Computed values

Calculations on AlGe<sub>4</sub>In<sub>7</sub>Li<sub>4</sub>Sb<sub>4</sub> (R3m) with r2SCAN+rVV10 yield an atomic volume of 25.8 A^3/atom. Calculations on Se<sub>7</sub>TeZn<sub>8</sub> (F-43m) with HSE06 yield an atomic volume of 23.9 A^3/atom.